Relaxed structures from a DFT study of these cases:
- an N vacancy with added Cl near the interface of SiO2 on GaN(1-100)
- an N vacancy near the interface of SiO2 on GaN(1-100)

They can include metastable forms and reference structures, such as a clean host or a free molecule. Learned potentials proposed many of the starting structures, and made any amorphous part.

A periodic cell (ClGa80H4N79O70Si35), relaxed in r2SCAN:
269
Lattice="12.7344 0 0 0 10.3688 0 -0.7418 0.9081 25.2844" pbc="T T T"
N 10.887 4.721 0.392
Ga 10.903 2.748 0.566
Ga 1.403 2.813 0.65
N 1.396 4.766 0.643
N 4.576 4.865 0.638
Ga 7.735 8.034 0.643
Ga 10.931 7.952 0.61
Ga 1.391 8.059 0.605
N 10.853 9.907 0.613
N 1.469 10.049 0.573
N 7.707 4.631 0.681
Ga 4.595 2.907 0.78
Ga 4.55 8.09 0.791
N 4.626 10.04 0.795
Ga 7.732 2.717 0.912
N 7.7 10.002 0.863
Ga 12.478 5.44 1.442
Ga 12.521 0.256 1.462
N 12.511 2.206 1.54
Ga 9.332 5.381 1.52
Ga 6.173 5.448 1.645
Ga 2.962 5.499 1.582
N 9.335 7.328 1.575
N 6.166 7.391 1.648
N 12.537 7.391 1.557
Ga 9.345 0.23 1.685
Ga 2.989 0.304 1.663
N 9.404 2.173 1.694
N 2.981 2.253 1.65
N 2.921 7.44 1.654
Ga 6.154 0.286 1.803
N 6.116 2.224 1.803
N 12.496 4.8 3.318
N 12.521 9.987 3.338
Ga 12.505 2.839 3.381
N 2.965 4.823 3.415
N 9.337 4.788 3.387
Ga 9.335 7.987 3.409
Ga 12.518 8.023 3.386
Ga 9.363 2.838 3.488
Ga 2.963 2.87 3.473
N 6.151 4.814 3.474
Ga 2.94 8.042 3.476
Ga 6.16 8.017 3.481
N 9.34 9.944 3.483
N 2.965 9.998 3.467
Ga 6.147 2.867 3.578
N 6.147 9.964 3.572
Ga 10.95 0.241 4.332
Ga 1.349 0.264 4.331
N 1.351 2.219 4.342
Ga 1.343 5.443 4.309
Ga 10.933 5.433 4.309
N 10.933 7.381 4.324
Ga 7.763 0.243 4.419
Ga 4.54 0.263 4.423
N 4.535 2.215 4.423
N 7.77 2.2 4.419
N 10.954 2.196 4.373
Ga 7.762 5.436 4.368
Ga 4.545 5.455 4.376
N 1.345 7.393 4.36
N 4.547 7.399 4.373
N 7.759 7.379 4.375
Ga 1.358 2.848 6.181
Ga 4.55 2.85 6.242
Ga 7.75 2.842 6.243
Ga 10.923 2.845 6.197
N 1.352 4.802 6.159
N 4.559 4.8 6.208
N 7.748 4.793 6.206
N 10.915 4.796 6.162
Ga 1.358 8.027 6.191
Ga 4.563 8.025 6.21
Ga 7.74 8.022 6.207
Ga 10.916 8.025 6.154
N 1.36 9.985 6.17
N 4.547 9.976 6.234
N 7.744 9.973 6.239
N 10.923 9.979 6.17
Ga 12.508 0.256 7.082
N 2.944 2.2 7.105
N 6.153 2.201 7.144
N 12.505 2.207 7.106
Ga 2.949 5.437 7.099
Ga 6.155 5.435 7.14
Ga 9.338 5.428 7.123
Ga 12.499 5.441 7.097
N 2.962 7.386 7.089
N 6.156 7.385 7.128
N 9.341 7.381 7.107
N 12.485 7.387 7.079
Ga 2.949 10.615 7.12
Ga 6.14 10.613 7.143
Ga 9.342 10.62 7.115
N 9.342 2.205 7.154
Ga 2.971 2.847 8.926
Ga -0.239 2.858 8.926
N -0.249 4.801 8.948
N 2.957 4.793 8.928
Ga -0.234 8.039 8.903
Ga 3.007 7.998 8.93
Ga 9.306 8.027 8.919
N -0.242 9.987 8.908
N 2.955 9.963 8.944
Ga 6.145 2.839 8.979
Ga 9.308 2.848 8.989
N 6.163 4.788 8.979
N 9.327 4.797 8.976
Ga 6.134 8.01 8.986
N 6.138 9.967 8.963
N 9.324 9.981 8.953
N 1.325 7.38 9.744
N 1.356 2.204 9.79
Ga 1.368 5.456 9.846
Ga 1.355 10.625 9.822
Ga 10.928 10.641 9.82
N 4.55 2.171 9.853
N 7.727 2.218 9.948
N 10.915 2.215 9.891
Ga 4.544 5.449 9.878
Ga 7.743 5.414 9.935
Ga 10.912 5.412 9.906
N 4.579 7.378 9.912
N 7.759 7.369 9.88
N 10.917 7.373 9.864
Ga 4.54 10.567 9.913
Ga 7.711 10.628 9.865
Ga 1.943 8.152 11.449
Ga 1.413 2.82 11.586
Ga 10.715 8.126 11.563
N 1.34 10.012 11.638
Ga 4.54 2.841 11.657
Ga 10.898 2.814 11.724
N 1.409 4.798 11.666
N 4.54 4.786 11.68
Ga 7.69 8.03 11.681
N 4.546 9.961 11.742
N 7.709 9.978 11.671
N 10.913 9.999 11.664
Ga 7.671 2.863 11.808
N 7.767 4.805 11.813
N 10.877 4.781 11.776
Ga 4.366 7.982 11.967
N 2.943 2.179 12.511
N -0.192 2.142 12.581
N 9.309 2.176 12.624
Ga -0.202 10.538 12.591
Ga 9.283 10.631 12.558
N 6.081 2.151 12.734
Ga -0.181 4.993 12.661
Ga 6.095 5.415 12.677
N 6.243 7.348 12.713
N 9.356 7.443 12.684
Ga 6.111 10.542 12.687
Ga 2.942 10.57 12.69
Ga 9.322 5.441 12.831
Ga 3.016 5.452 12.784
Cl -0.084 7.289 12.983
N 3.487 7.112 13.547
H 9.361 2.444 13.609
H 2.822 10.135 14.146
Si 2.844 2.787 14.159
O 2.69 4.356 14.177
O 5.907 4.429 14.201
O 6.173 9.576 14.235
O 9.309 9.845 14.169
Si 0.014 2.649 14.252
Si 5.721 2.849 14.334
O -0.23 4.24 14.291
Si 9.278 8.256 14.268
O -0.233 9.737 14.293
Si 6.443 7.998 14.358
O 9.433 5.045 14.615
O 1.473 2.143 14.764
O 4.243 2.328 14.814
O 7.944 7.682 14.934
Si 12.112 8.372 14.944
O 11.61 1.852 15.069
O 10.615 7.855 15.103
Si 3.9 7.296 15.175
O 5.523 7.137 15.35
O 6.651 2.199 15.452
O 3.746 8.808 15.857
O 0.222 7.525 15.973
Si 9.344 4.703 16.191
O 3.119 6.273 16.167
Si 11.341 2.261 16.608
O 10.361 3.51 16.589
O 7.89 4.145 16.611
Si 7.235 2.701 16.864
O 8.22 1.471 17.152
O 0.015 2.682 17.271
O 9.682 5.875 17.254
O 10.75 0.999 17.423
Si 3.945 9.164 17.422
Si 0.179 7.615 17.626
O 2.826 10.307 17.738
Si 2.918 6.415 17.759
O 0.385 9.213 17.784
O 6.24 2.877 18.112
O 1.338 6.613 18.117
O 5.329 9.666 18.12
Si 9.33 1.058 18.208
O 3.683 7.764 18.218
O 11.527 7.258 18.328
O 3.552 5.144 18.509
Si 1.489 10.055 18.608
Si 10.131 6.506 18.667
Si 0.425 2.552 18.829
O 9.003 10.003 18.816
O 1.624 3.55 19.098
O 0.871 1.046 19.161
O 8.954 7.488 19.159
O 9.392 2.222 19.333
O 4.103 2.7 19.479
Si 3.101 3.957 19.511
Si 5.706 2.502 19.584
Si 5.664 9.81 19.722
O 11.919 2.975 19.753
O 1.864 9.074 19.802
O 10.408 5.536 19.95
Si 8.578 8.875 19.874
O 6.053 0.987 19.986
O 6.977 8.941 20.14
Si 10.583 2.381 20.425
O 4.372 9.44 20.652
O 6.352 3.418 20.759
O 10.929 0.891 20.917
O 3.19 7.117 20.913
Si 2.943 8.702 20.92
O 3.097 4.505 21.024
O 8.129 5.316 21.166
O 5.414 5.807 21.239
O 9.474 9.074 21.221
Si 9.726 5.039 21.342
O 10.049 3.454 21.503
Si 6.646 4.79 21.552
Si 3.82 5.818 21.59
O -0.638 8.97 21.77
Si 10.758 9.904 21.784
O 2.109 9.071 22.243
O 10.33 5.739 22.704
Si 0.604 9.26 22.809
O 0.344 10.855 23.095
O 6.66 4.692 23.174
O 3.445 5.802 23.17
O 10.559 10.45 23.286
O 2.643 0.93 23.81
O 5.437 11.106 23.85
O 8.226 11.058 23.783
O 8.257 6.616 23.916
Si 9.863 6.475 24.082
O 5.62 6.852 24.119
Si 1.105 1.301 24.233
Si 6.883 5.877 24.241
O 0.515 8.406 24.172
Si 9.756 1.055 24.254
O 10.1 2.62 24.335
O 0.776 2.862 24.332
O 10.424 7.941 24.324
Si 4.034 6.657 24.388
H 7.039 8.76 24.418
Si 6.875 1.19 24.507
Si 4.043 1.336 24.471
O 4.095 2.932 24.519
O 3.473 8.138 24.512
O 6.986 2.761 24.632
H 0.689 6.026 24.966

A periodic cell (ClGa80H4N79O70Si35, charge +1, net moment 1 μB), relaxed in r2SCAN:
269
Lattice="12.7344 0 0 0 10.3688 0 -0.7418 0.9081 25.2844" pbc="T T T"
N 10.89 4.708 0.412
Ga 10.905 2.734 0.578
N 4.573 4.849 0.63
Ga 10.932 7.939 0.626
Ga 1.393 8.045 0.609
N 10.855 9.892 0.624
N 1.469 10.034 0.587
Ga 1.404 2.799 0.66
N 7.709 4.615 0.693
N 1.395 4.752 0.654
Ga 7.739 8.021 0.662
Ga 4.595 2.891 0.785
Ga 4.55 8.074 0.796
N 4.625 10.025 0.809
Ga 7.734 2.702 0.924
N 7.701 9.988 0.88
Ga 12.522 0.242 1.471
Ga 9.334 5.367 1.532
Ga 12.48 5.427 1.453
N 12.513 2.191 1.555
Ga 6.171 5.433 1.643
Ga 2.965 5.485 1.583
N 9.34 7.314 1.6
N 12.542 7.377 1.574
Ga 9.349 0.214 1.697
Ga 2.989 0.289 1.673
N 2.982 2.239 1.663
N 9.407 2.158 1.71
N 2.922 7.425 1.665
N 6.165 7.376 1.662
Ga 6.153 0.272 1.813
N 6.115 2.21 1.814
N 12.502 4.787 3.334
Ga 12.509 2.826 3.391
N 2.968 4.812 3.424
N 9.343 4.776 3.405
Ga 9.344 7.975 3.43
Ga 12.525 8.011 3.4
N 12.525 9.975 3.355
Ga 9.369 2.825 3.499
Ga 2.966 2.858 3.481
N 6.152 4.803 3.482
Ga 2.941 8.029 3.485
Ga 6.161 8.005 3.492
N 9.347 9.931 3.502
N 2.966 9.986 3.483
Ga 6.149 2.856 3.585
N 6.149 9.952 3.589
Ga 10.958 0.228 4.348
Ga 1.351 0.253 4.343
Ga 1.348 5.432 4.317
Ga 10.941 5.422 4.32
Ga 7.768 0.232 4.426
Ga 4.542 0.252 4.432
N 1.355 2.208 4.36
N 4.537 2.205 4.438
N 7.773 2.19 4.431
N 10.959 2.183 4.392
Ga 4.547 5.445 4.38
Ga 7.765 5.424 4.371
N 1.35 7.382 4.387
N 4.546 7.389 4.396
N 7.761 7.368 4.394
N 10.946 7.37 4.357
Ga 1.361 2.839 6.191
Ga 4.553 2.844 6.248
Ga 7.758 2.834 6.247
Ga 10.933 2.834 6.209
N 1.358 4.794 6.177
N 4.562 4.795 6.223
N 7.755 4.786 6.218
N 10.927 4.788 6.182
Ga 1.364 8.02 6.212
Ga 4.558 8.02 6.226
Ga 7.747 8.014 6.218
Ga 10.937 8.014 6.185
N 1.364 9.976 6.192
N 10.937 9.968 6.198
N 4.548 9.969 6.252
N 7.752 9.964 6.255
N 2.948 2.196 7.123
N 12.513 2.196 7.132
Ga 2.953 5.432 7.106
Ga 6.161 5.429 7.138
Ga 9.347 5.421 7.126
Ga 12.509 5.431 7.112
N 2.96 7.382 7.139
N 6.154 7.379 7.147
N 9.351 7.373 7.125
N 12.509 7.381 7.145
Ga 2.949 10.612 7.129
Ga 6.146 10.61 7.141
Ga 9.352 10.612 7.125
Ga 12.519 10.613 7.11
N 6.159 2.197 7.154
N 9.35 2.197 7.168
Ga -0.23 2.847 8.944
Ga 2.971 2.842 8.934
N 2.96 4.793 8.946
Ga 9.322 8.023 8.927
Ga 6.158 2.841 8.977
Ga 9.322 2.843 8.994
N -0.236 4.796 8.973
N 6.171 4.792 8.989
N 9.339 4.792 8.986
Ga -0.209 8.028 8.971
Ga 2.992 8.012 8.97
Ga 6.144 8.017 8.981
N -0.225 9.974 8.955
N 2.956 9.966 8.966
N 6.142 9.968 8.97
N 9.336 9.976 8.972
N 1.365 2.188 9.821
Ga 10.933 10.635 9.845
N 4.56 2.184 9.86
N 10.923 2.208 9.913
Ga 1.373 5.441 9.862
Ga 4.554 5.441 9.87
Ga 7.758 5.412 9.931
Ga 10.917 5.406 9.919
N 1.363 7.38 9.893
N 4.573 7.384 9.942
N 7.763 7.368 9.879
N 10.922 7.368 9.903
Ga 1.37 10.608 9.863
Ga 4.547 10.59 9.898
Ga 7.721 10.63 9.862
N 7.735 2.218 9.953
Ga 1.416 2.815 11.606
Ga 1.9 8.149 11.636
Ga 10.7 8.124 11.599
Ga 10.905 2.807 11.742
Ga 4.555 2.851 11.656
N 1.405 4.793 11.682
N 4.551 4.802 11.682
Ga 7.707 8.037 11.666
N 1.37 9.996 11.712
N 4.543 9.972 11.727
N 7.708 9.982 11.671
N 10.915 9.997 11.7
Ga 7.69 2.86 11.806
N 7.786 4.802 11.813
N 10.879 4.774 11.79
Ga 4.521 8.012 11.863
N 2.964 2.213 12.528
N -0.175 2.142 12.605
N 9.315 2.174 12.643
Ga -0.208 10.544 12.633
Ga 9.277 10.63 12.581
N 6.09 2.159 12.73
Ga -0.189 4.998 12.672
Ga 3.006 5.431 12.724
Ga 6.126 5.394 12.66
N 6.226 7.343 12.662
N 9.32 7.444 12.707
Ga 2.979 10.619 12.722
Ga 6.12 10.561 12.676
Ga 9.332 5.437 12.847
Cl -0.143 7.289 13.03
N 3.238 7.28 13.315
H 9.357 2.444 13.629
Si 2.883 2.832 14.178
O 2.789 4.413 14.186
O 5.952 4.435 14.194
O 6.096 9.563 14.207
O 9.189 9.838 14.188
H 2.853 10.209 14.177
Si 0.037 2.668 14.276
Si 5.754 2.857 14.338
O -0.192 4.259 14.304
Si 6.354 7.987 14.311
Si 9.178 8.249 14.293
O -0.293 9.745 14.329
O 9.5 5.087 14.631
O 1.511 2.2 14.78
O 4.275 2.35 14.828
O 7.828 7.648 14.927
Si 3.697 7.44 15.034
Si 12.001 8.419 15.021
O 11.636 1.866 15.084
O 5.293 7.099 15.131
O 10.511 7.887 15.149
O 6.697 2.198 15.433
O 3.699 8.918 15.766
O 2.873 6.44 16.006
O 0.114 7.564 16.03
Si 9.395 4.723 16.205
Si 11.37 2.268 16.63
O 10.411 3.533 16.607
O 7.934 4.155 16.568
Si 7.278 2.717 16.847
O 8.248 1.479 17.144
O 0.056 2.664 17.276
O 9.71 5.89 17.279
O 10.767 1.007 17.432
Si 3.905 9.215 17.36
Si 2.821 6.468 17.635
Si 0.113 7.682 17.685
O 2.782 10.342 17.693
O 0.338 9.28 17.805
O 6.279 2.937 18.078
O 1.28 6.667 18.123
O 3.652 7.779 18.082
O 5.291 9.693 18.067
Si 9.34 1.044 18.212
O 3.477 5.161 18.3
O 11.471 7.341 18.408
Si 1.476 10.097 18.614
Si 10.106 6.519 18.713
Si 0.434 2.58 18.849
O 9.019 9.968 18.771
O 1.596 3.617 19.122
O 0.912 1.09 19.212
O 8.892 7.461 19.192
O 9.379 2.189 19.355
O 4.099 2.767 19.353
Si 3.102 4.028 19.404
Si 5.695 2.558 19.531
O 11.893 2.982 19.727
Si 5.64 9.861 19.672
O 1.872 9.078 19.766
O 6.032 1.037 19.913
Si 8.554 8.882 19.863
O 10.415 5.538 19.975
O 6.95 8.994 20.097
Si 10.584 2.367 20.431
O 4.351 9.519 20.611
O 6.31 3.458 20.732
O 10.956 0.882 20.915
O 3.18 4.592 20.904
O 3.252 7.177 20.878
Si 2.945 8.747 20.904
O 8.151 5.293 21.189
O 5.475 5.878 21.238
O 9.454 9.094 21.206
Si 9.744 5.023 21.368
O 10.065 3.438 21.516
Si 6.654 4.803 21.553
Si 3.876 5.877 21.551
O 12.084 8.956 21.776
Si 10.751 9.898 21.782
O 2.095 9.083 22.223
O 10.35 5.721 22.729
Si 0.595 9.253 22.813
O 3.472 5.816 23.125
O 0.333 10.845 23.109
O 6.642 4.681 23.175
O 10.548 10.441 23.283
O 2.64 0.907 23.824
O 8.223 11.044 23.799
O 8.263 6.588 23.925
O 5.437 11.087 23.866
Si 9.869 6.459 24.099
O 5.628 6.847 24.14
Si 1.103 1.286 24.244
Si 6.884 5.86 24.249
O 0.523 8.395 24.175
Si 9.754 1.042 24.263
O 10.099 2.607 24.349
O 0.78 2.848 24.345
O 10.424 7.927 24.343
Si 4.037 6.646 24.376
H 7.062 8.739 24.439
Si 6.873 1.177 24.521
Si 4.04 1.317 24.482
O 4.09 2.913 24.527
O 3.469 8.124 24.517
O 6.982 2.749 24.644
H 0.685 6.009 24.976

A periodic cell (ClGa80H4N79O70Si35, charge +1, net moment 1 μB), relaxed in r2SCAN:
269
Lattice="12.7344 0 0 0 10.3688 0 -0.7418 0.9081 25.2844" pbc="T T T"
N 10.881 4.686 0.409
Ga 10.907 2.715 0.579
N 1.386 4.729 0.647
N 4.554 4.84 0.57
Ga 10.928 7.916 0.628
Ga 1.389 8.022 0.631
N 10.859 9.87 0.627
N 1.477 10.008 0.595
Ga 1.404 2.775 0.651
N 7.694 4.599 0.678
Ga 7.745 8.01 0.662
Ga 4.592 2.881 0.765
Ga 4.55 8.064 0.801
N 4.627 10.013 0.81
Ga 7.736 2.689 0.919
N 7.706 9.983 0.877
Ga 12.475 5.405 1.45
Ga 12.525 0.22 1.471
Ga 9.324 5.35 1.522
N 12.517 2.17 1.555
Ga 6.155 5.421 1.611
Ga 2.963 5.464 1.563
N 9.339 7.297 1.613
N 12.534 7.355 1.585
Ga 9.354 0.197 1.698
Ga 2.994 0.276 1.675
N 9.407 2.141 1.709
N 2.984 2.225 1.658
N 2.925 7.404 1.674
N 6.165 7.364 1.66
Ga 6.156 0.261 1.81
N 6.112 2.199 1.802
N 12.508 4.768 3.334
Ga 12.518 2.807 3.389
N 2.976 4.797 3.413
N 9.35 4.76 3.4
Ga 9.356 7.956 3.441
Ga 12.529 7.992 3.409
N 12.535 9.955 3.358
Ga 2.973 2.843 3.475
Ga 9.378 2.808 3.497
N 6.153 4.792 3.462
Ga 2.948 8.012 3.491
Ga 6.168 7.989 3.493
N 9.36 9.913 3.506
N 2.975 9.969 3.485
Ga 6.154 2.843 3.573
N 6.158 9.937 3.586
Ga 1.36 0.236 4.344
Ga 1.357 5.414 4.311
Ga 10.949 5.404 4.32
Ga 4.551 0.237 4.43
Ga 7.778 0.216 4.423
Ga 10.97 0.209 4.353
N 1.364 2.191 4.36
N 4.545 2.19 4.433
N 7.779 2.174 4.425
N 10.969 2.165 4.393
Ga 4.554 5.43 4.37
Ga 7.77 5.408 4.358
N 1.357 7.365 4.4
N 4.553 7.374 4.404
N 7.768 7.351 4.4
N 10.959 7.352 4.379
Ga 1.374 2.822 6.19
Ga 4.567 2.829 6.242
Ga 7.775 2.818 6.24
Ga 10.952 2.816 6.21
N 1.374 4.778 6.175
N 4.575 4.781 6.216
N 7.772 4.771 6.209
N 10.949 4.771 6.184
Ga 1.379 8.005 6.224
Ga 4.569 8.005 6.233
Ga 7.768 7.997 6.224
Ga 10.966 7.995 6.209
N 10.962 9.949 6.206
N 1.379 9.959 6.195
N 7.77 9.947 6.253
N 4.561 9.954 6.253
N -0.203 2.179 7.14
N 2.964 2.182 7.123
N 6.175 2.182 7.146
Ga -0.205 5.413 7.119
Ga 2.968 5.415 7.102
Ga 6.179 5.413 7.125
Ga 9.366 5.404 7.122
N 9.374 7.356 7.134
Ga -0.195 10.593 7.125
Ga 2.963 10.599 7.126
Ga 6.164 10.595 7.134
Ga 9.371 10.594 7.123
N 9.367 2.18 7.162
N -0.189 7.365 7.196
N 2.971 7.367 7.164
N 6.166 7.363 7.152
Ga 2.986 2.824 8.934
N 2.981 4.78 8.945
Ga 9.366 8.004 8.942
Ga -0.206 2.828 8.954
Ga 6.183 2.826 8.967
Ga 9.35 2.823 8.991
N -0.204 4.787 8.981
N 6.192 4.779 8.976
N 9.368 4.773 8.979
Ga -0.163 8.008 9.032
Ga 3.005 8.011 8.99
Ga 6.171 8.003 8.98
N -0.192 9.95 8.973
N 2.976 9.954 8.964
N 6.162 9.951 8.964
N 9.362 9.956 8.965
N 1.39 2.161 9.83
N 4.582 2.173 9.849
N 7.759 2.197 9.939
N 10.948 2.19 9.916
Ga 1.403 5.425 9.872
Ga 4.582 5.422 9.854
Ga 7.786 5.393 9.918
Ga 10.939 5.391 9.927
N 7.789 7.348 9.868
N 10.96 7.352 9.938
Ga 1.399 10.578 9.885
Ga 4.569 10.584 9.879
Ga 7.749 10.61 9.853
Ga 10.952 10.611 9.856
N 1.447 7.381 10.034
N 4.577 7.374 9.954
Ga 1.428 2.798 11.613
Ga 4.582 2.829 11.647
N 1.423 4.768 11.676
N 4.585 4.786 11.665
Ga 7.775 8.017 11.657
Ga 10.773 8.09 11.67
N 4.549 9.943 11.7
N 1.41 9.952 11.733
N 7.73 9.96 11.657
N 10.933 9.977 11.692
Ga 7.725 2.826 11.793
Ga 10.935 2.791 11.752
N 7.813 4.767 11.786
N 10.901 4.753 11.789
Ga 4.644 8.01 11.808
Ga 1.7 8.08 11.845
N 2.99 2.202 12.525
N -0.145 2.132 12.609
N 9.341 2.141 12.644
Ga 6.169 5.352 12.646
N 6.271 7.305 12.612
Ga 9.303 10.59 12.592
N 6.112 2.123 12.707
Ga -0.172 5.054 12.668
Ga 3.024 5.391 12.653
N 9.338 7.414 12.713
Ga -0.201 10.533 12.659
Ga 6.145 10.533 12.653
Ga 3.006 10.61 12.723
Ga 9.348 5.423 12.829
N 3.144 7.372 13.048
Cl -0.139 7.286 13.105
H 9.371 2.418 13.628
Si 2.929 2.842 14.171
O 2.893 4.431 14.155
O 6.024 4.386 14.175
O 6.057 9.511 14.165
O 9.125 9.784 14.183
H 2.899 10.204 14.18
Si 0.073 2.687 14.274
Si 5.799 2.813 14.323
O -0.145 4.277 14.281
Si 6.339 7.941 14.263
Si 9.198 8.186 14.335
O -0.328 9.735 14.264
O 9.408 5.107 14.615
O 1.553 2.24 14.783
O 4.312 2.338 14.82
O 5.157 7.036 14.915
Si 3.603 7.526 14.897
O 7.79 7.598 14.914
O 11.67 1.921 15.11
O 10.544 7.893 15.159
O 6.733 2.11 15.401
Si 11.64 9.109 15.545
O 2.658 6.535 15.749
O 3.759 8.919 15.742
Si 9.292 4.746 16.185
O 0.018 8.261 16.378
O 7.854 4.117 16.542
Si 11.375 2.397 16.63
O 10.331 3.578 16.557
Si 7.28 2.647 16.828
O 8.289 1.444 17.142
O 0.024 2.926 17.262
O 9.556 5.894 17.284
Si 2.556 6.382 17.387
Si 3.691 9.148 17.373
O 10.84 1.15 17.497
O 2.454 10.196 17.492
O 1.014 6.417 17.87
Si 0.018 7.698 17.899
O 6.256 2.838 18.039
O 3.257 5.053 17.974
O 3.313 7.687 17.966
Si 9.388 1.019 18.211
O 4.96 9.6 18.3
O 11.319 7.319 18.467
Si 9.983 6.472 18.73
O 9.188 9.877 18.665
Si 0.334 2.663 18.833
O 0.542 8.884 18.844
Si 1.517 10.156 18.817
O 0.685 1.117 19.023
O 4.025 2.821 19.226
O 1.517 3.604 19.285
Si 3.029 4.08 19.265
O 8.784 7.408 19.25
O 9.299 2.075 19.435
Si 5.601 2.581 19.487
O 11.775 3.027 19.702
Si 8.595 8.899 19.808
Si 5.593 9.865 19.815
O 5.866 1.076 19.956
O 10.315 5.457 19.959
O 7.017 9.132 19.994
O 2.552 9.975 20.012
Si 10.536 2.34 20.458
O 6.185 3.544 20.656
O 3.245 4.788 20.684
O 3.23 7.35 20.717
O 11.019 0.889 20.95
Si 3.122 8.923 21.074
O 4.684 9.398 21.092
O 8.104 5.263 21.231
O 5.498 6.027 21.179
O 9.465 9.126 21.167
Si 9.692 4.978 21.381
Si 3.883 6.056 21.402
Si 6.575 4.851 21.52
O 10 3.393 21.553
O 12.065 8.909 21.801
Si 10.762 9.891 21.779
O 2.045 8.955 22.259
O 10.339 5.694 22.718
Si 0.562 9.185 22.848
O 3.471 5.951 22.984
O 6.5 4.69 23.144
O 0.334 10.785 23.132
O 10.544 10.412 23.288
O 2.648 0.865 23.814
O 8.227 11.037 23.8
O 8.243 6.517 23.898
O 5.444 11.079 23.873
Si 9.849 6.426 24.089
Si 1.111 1.245 24.246
Si 6.842 5.838 24.228
O 5.62 6.872 24.153
O 0.477 8.337 24.215
Si 9.76 1.022 24.264
O 0.79 2.808 24.343
Si 4.02 6.67 24.315
O 10.379 7.902 24.343
O 10.115 2.584 24.355
H 7.105 8.719 24.443
Si 6.88 1.177 24.517
Si 4.041 1.297 24.477
O 4.073 2.893 24.513
O 3.456 8.144 24.513
O 6.994 2.752 24.628
H 0.67 5.994 24.971
